Simulation summary

We ran r²SCAN+rVV10 on the band of the symmetric N-H stretch of weakly hydrogen-bonded NH2 bonded to Si (7 modes per cell) at the reacting site before the step N-H* + MoF6 → N-MoF5* + HF on β-Si3N4(0001) surface terminated with 6.0 NH2 and 6.0 NH per nm² (cell area 1.5 nm²) (remark: such values missed their lab check in r2SCAN+rVV10) and found that its min. harmonic freq. in the band is 3496 cm⁻¹ and its ω_harm (highest mode of the band) is 3500 cm⁻¹. We ran r²SCAN+rVV10 on the band of the rock of CH3 bonded to Si (mixed with the antisymmetric Si-C stretch of CH3 bonded to Si; the 3rd highest in wavenumber of 3 such; 2 modes per cell) at the reacting site after the step N-H* + SiMe3(NMe2) → N-SiMe3* + HNMe2 on α-cristobalite SiO2(101) surface with 4.9 NH2/nm² (cell area 1.6 nm²) (remark: such values missed their lab check in r2SCAN+rVV10; one of several forms of this termination; the product may have lower forms) and found that its min. harmonic freq. in the band is 663 cm⁻¹ and its ω_harm (highest mode of the band) is 693 cm⁻¹.